Simulation summary

formula, space group, case, theory, remark, result
SiGe3, P-4m2, -, SCAN, doubtful: it includes the strain energy of another functional's geometry, formation energy 0.02 eV per atom
BaB2PbO6, R-3, -, B1WC, -, volume 13.4 Å³ per atom
Na2InBiBr6, No. 146, -, PBEsol, -, formation energy -1.17 eV per atom
IrCo2Ni2Si10, No. 160, at 3 GPa, PET-MAD-S 1.6 (machine-learned potential), -, volume 13.0 Å³ per atom
Bi5As4Se, No. 71, -, PBEsol, -, volume 26.6 Å³ per atom
ZrTiTe4, P2/m, -, PBEsol+DMFT, -, largest lasting moment of a d shell in the paramagnet 0.131 μB; largest instantaneous moment of a d shell 1.535 μB; mass enhancement of the quasiparticles 1.097
ScAuHg, No. 123, -, r2SCAN, -, volume 19.8 Å³ per atom
RbKPb2P2, No. 156, -, PBEsol, -, formation energy -0.27 eV per atom
ordered Hf0.8Zr0.2Ag, No. 123, -, HSE12s, -, volume 19.7 Å³ per atom
Ga3InAlN5, No. 160, -, r2SCAN, -, volume 9.8 Å³ per atom
Mg3Ag4Al, I4/mmm, -, HSE06, -, density of states within about 0.2 eV of the Fermi level 0.200 states/eV per atom
Ta2MnSe4, No. 12, spins parallel, PBEsol, -, lattice constant a 13.81 Å; lattice constant b 3.462 Å; lattice constant c 6.268 Å; density 9.036 g/cm³; mean distance to the nearest neighbour 2.579 Å